Calculated properties

crystal	symmetry	measured	theory	result
LiMgIrAl	F-43m	-	PBEsol	line resistivity at 8 nm linewidth and 300 K (square cross-section, spin-orbit effects included) 20.8 μΩ·cm
ThNiC	P42/mmc	-	r2SCAN	cell volume per atom 16.7 Å³ per atom
Cs2LiSbCl6	Fm-3m	-	r2SCAN+rVV10	total magnetic moment per atom 0.00 Bohr magnetons per atom
LaRuGeO	P4/nmm	-	r2SCAN	calculated density 7.32 g/cm3; formation energy with respect to competing phases 43 meV per atom; E_coh 6.08 eV/atom; density of states at the Fermi level 0.40 per eV per atom
Bi4O7	P-1	-	r2SCAN+rVV10	minimum optical phonon frequency at q = 0 55 cm^-1; maximum zone-center phonon frequency with LO-TO splitting 657 cm^-1; average frequency of the IR-active modes 97 cm^-1
Na2InPb	P4/mmm	-	r2SCAN+rVV10, for the best-conducting or the mean polarisation	lowest plasmon resonance energy (max-conductivity or avg. polarization) 10.64 eV
C11b NbSi2	-	NbSi2 (P6222): formation enthalpy = -138.2 kJ/mol, or -0.4774 eV/atom	r2SCAN	E_form -0.42 eV/atom
Fr2NaAsI6	Fm-3m	-	r2SCAN+rVV10	pressure coefficient of the mean refractive index 51.75 10⁻³ per GPa; largest stress-optical coefficient 69.62 per TPa; maximum acousto-optic figure of merit M_2 for longitudinal waves 156.9 10⁻¹⁵ s³/kg; maximum Brillouin figure of merit n⁷p²/(ρv) 628.7 10⁻⁹ m² s/kg